According to GW (G₀W₀@r²SCAN), Pb4ZrTi3O12 in I4mm has a quasiparticle weight at conduction bottom of 0.74.